Simulation summary

aluminum nitride, aluminum-site scandium neighboring aluminum-site beryllium, charge 0, spin 1/2, about C1 symmetry, nucleus: Al with 4 N at 1.86 to 1.89 Å, 1.89 Å from the atom with the most spin; r²SCAN on HSE06 geometries; aluminum-27 nuclear quadrupole coupling eQV_zz/h 3.98 MHz; ∫(ρ↑ − ρ↓) dV over the atom's Voronoi cell -0.003 electrons
corundum (alumina), oxygen-site nitrogen neighboring aluminum-site magnesium, charge 0, spin 1, about C1 symmetry, nucleus: Al with 5 O at 1.80 to 1.94 Å and 1 N at 2.25 Å, 2.25 Å from the atom with the most spin; hybrid DFT (HSE06); aluminum-27 nuclear quadrupole coupling eQV_zz/h 4.28 MHz; EFG asymmetry parameter η 0.66; ∫(ρ↑ − ρ↓) dV over the atom's Voronoi cell 0.015 electrons; s contribution to the site's PAW-sphere spin magnetisation -0.002 electrons; local p-channel spin population (PAW-sphere projection) 0.002 electrons; atomic d spin population ρd (PAW sphere) 0.005 electrons